GGA-PBEsol predicts that the (100) surface of Ti2CO2 [I-4m2] (4.9 Å film) has a mean distance to the nearest neighbour of 1.916 Å, a distance between the film's outermost nuclei of 4.544 Å and a shortest distance between two atoms of 1.803 Å.

r²SCAN gives a WMo2Si6(0 0 1) slab [C222] (d_slab = 19.7 Å) a mean distance to the nearest neighbour of 2.521 Å, a distance between the film's outermost nuclei of 17.64 Å and a shortest distance between two atoms of 2.429 Å.

GGA-PBE gives the (001) surface of Nb4AlTe8 [F-43m] (11.2 Å film) a mean distance to the nearest neighbour of 2.701 Å, a distance between the film's outermost nuclei of 8.819 Å and a shortest distance between two atoms of 2.649 Å.

GGA-PBEsol gives a LaPd2Ge2(1 0 0) slab [I4/mmm] (d_slab = 8.7 Å) a mean distance to the nearest neighbour of 2.599 Å, a distance between the film's outermost nuclei of 6.852 Å and a shortest distance between two atoms of 2.462 Å.

r²SCAN gives an ordered Hg0.5Zn0.5Se0.5Te0.5(11-20) slab [P3m1] (d_slab = 10.8 Å) a mean distance to the nearest neighbour of 2.524 Å, a distance between the film's outermost nuclei of 9.009 Å and a shortest distance between two atoms of 2.371 Å.

GGA-PBE gives a (11-20) film of AlN (about 8 Å thick, with Sc for the outermost Al) a mean distance to the nearest neighbour of 1.927 Å, a height between the outermost atoms of 6.656 Å and a distance from a replaced site to the nearest atom of the rest of the film of 2.040 Å.

LDA gives the (100) surface of BiCuSeO [P4/nmm] (7.7 Å film) a mean distance to the nearest neighbour of 2.248 Å, a distance between the film's outermost nuclei of 5.904 Å and a shortest distance between two atoms of 2.094 Å.

r²SCAN gives an orthorhombic BaCl2(0 0 1) slab [Pnma] (d_slab = 14.0 Å) a mean distance to the nearest neighbour of 3.077 Å, a distance between the film's outermost nuclei of 12.67 Å and a shortest distance between two atoms of 3.036 Å.

GGA-PBEsol gives an Al2Cu(10-10) slab [P-3m1] (d_slab = 14.7 Å) a mean distance to the nearest neighbour of 2.496 Å, a distance between the film's outermost nuclei of 13.56 Å and a shortest distance between two atoms of 2.465 Å.

rev-vdW-DF2 gives a two-dimensional (2D) nanosheet of rhombohedral WS2 (layer count 2) a mean distance to the nearest neighbour of 2.417 Å, a height between the outermost atoms of 9.373 Å and a mean spacing of the layers of 6.218 Å.

GGA-PBEsol predicts that a EuGe2-type CaSi2(11-20) slab [P-3m1] (d_slab = 11.6 Å) has a mean distance to the nearest neighbour of 2.597 Å, a distance between the film's outermost nuclei of 10.11 Å and a shortest distance between two atoms of 2.349 Å.

PBE+D3(BJ) gives a two-dimensional (2D) nanosheet of alpha-V2O5 [Pmmn] (layer count 2) a mean distance to the nearest neighbour of 1.702 Å, a height between the outermost atoms of 8.748 Å and a mean spacing of the layers of 4.490 Å.

GGA-PBE gives a slab cut parallel to the (001) plane of Cr (around 10 angstroms thick, outermost chromium swapped out for nickel) (remark: doubtful) a mean distance to the nearest neighbour of 2.447 Å, a height between the outermost atoms of 8.410 Å and a distance from a replaced site to the nearest atom of the rest of the film of 2.443 Å.

GGA-PBE predicts that the (11-20) surface of Nb3VC2 [P3m1] (9.3 Å film) has a mean distance to the nearest neighbour of 2.085 Å, a distance between the film's outermost nuclei of 7.716 Å and a shortest distance between two atoms of 1.957 Å.

GGA-PBEsol gives a NiCu5(1 0 0) slab [C2/m] (d_slab = 18.4 Å) a mean distance to the nearest neighbour of 2.484 Å, a distance between the film's outermost nuclei of 16.29 Å and a shortest distance between two atoms of 2.468 Å.

r²SCAN predicts that the (110) surface of cubic BAs [F-43m] (15.2 Å film) has a mean distance to the nearest neighbour of 2.051 Å, a distance between the film's outermost nuclei of 13.88 Å and a shortest distance between two atoms of 2.000 Å.

PBE+D3(BJ) predicts that a two-dimensional (2D) nanosheet of stage-2 LiC12 (layer count 2) has a mean distance to the nearest neighbour of 1.500 Å, a height between the outermost atoms of 10.71 Å and a mean spacing of the layers of 7.007 Å.

GGA-PBE predicts that a Sr2HfSnO6(1 0 0) slab [I4/m] (d_slab = 11.5 Å) has a mean distance to the nearest neighbour of 2.137 Å, a distance between the film's outermost nuclei of 10.81 Å and a shortest distance between two atoms of 1.950 Å.

LDA gives a FeTi2S4(0 0 1) slab [C2/m] (d_slab = 15.0 Å) (remark: doubtful) a mean distance to the nearest neighbour of 2.258 Å, a distance between the film's outermost nuclei of 14.46 Å and a shortest distance between two atoms of 2.205 Å.

GGA-PBEsol gives a MgZn5O6(1 0 0) slab [C2] (d_slab = 9.7 Å) a mean distance to the nearest neighbour of 1.924 Å, a distance between the film's outermost nuclei of 8.124 Å and a shortest distance between two atoms of 1.851 Å.

PBE+D3(BJ) gives a two-dimensional (2D) nanosheet of WTe2 [Pmn21] (layer count 2) a mean distance to the nearest neighbour of 2.748 Å, a height between the outermost atoms of 11.07 Å and a mean spacing of the layers of 6.888 Å.

GGA-PBEsol gives a D03 TaW3(1 1 0) slab (d_slab = 9.0 Å) a mean distance to the nearest neighbour of 2.685 Å, a distance between the film's outermost nuclei of 6.760 Å and a shortest distance between two atoms of 2.657 Å.

GGA-PBEsol gives a TiSiGe(1 0 0) slab [C2/m] (d_slab = 13.7 Å) a mean distance to the nearest neighbour of 2.533 Å, a distance between the film's outermost nuclei of 12.08 Å and a shortest distance between two atoms of 2.418 Å.

rev-vdW-DF2 gives a two-dimensional (2D) nanosheet of ordered MoS1.5Se0.5 [Cm] (1 monolayer) a mean distance to the nearest neighbour of 2.427 Å, a height between the outermost atoms of 3.295 Å, a lattice constant a of 3.198 Å and a lattice constant b of 5.533 Å.